Crystal & Symmetry & Functional & Volume [Å³/atom] \\
\hline
Al₉Ag₄Sr & I4/mcm, #140 & r²SCAN & 18.5 \\
Zn₂₃Zr₆B & Fm-3m, #225 & r²SCAN & 15.1 \\
Hg₂AgNaCl₆ & C2/c, #15 & r2SCAN+rVV10 & 25.9 \\
AuNi₆Mo & P4/mmm, #123 & r²SCAN & 11.9 \\